crystal, space group, theory, remark, computed extent of unoccupied surface states into the band gap [eV], computed extent of occupied surface states into the band gap [eV], computed combined extension of occupied and unoccupied surface states into the gap [eV]
Ag3NSeO3, #161, a search for surface states (r2SCAN), -, 0.00, 0.05, 0.05
TlSbTe2, #166, a search for surface states (r2SCAN+rVV10), may differ on a face or cut of like energy, 0.00, 0.00, 0.00
ZnInAsTe, #160, a search for surface states (r2SCAN+rVV10), -, 0.00, 0.06, 0.06
La3YO6, #206, a search for surface states (r2SCAN), -, 0.07, 0.32, 0.39
Mg3Cd2Se5, #119, a search for surface states (r2SCAN+rVV10), may differ on a face or cut of like energy, 0.00, 0.11, 0.11
ilmenite CdTiO3, -, a search for surface states (r2SCAN), may differ on a face or cut of like energy, 0.00, 0.05, 0.05
ZnTe, -, a search for surface states (r2SCAN+rVV10), -, 0.00, 0.00, 0.00
BaAg2SnS4, #23, a search for surface states (r2SCAN+rVV10), may differ on a face or cut of like energy, 0.00, 0.00, 0.00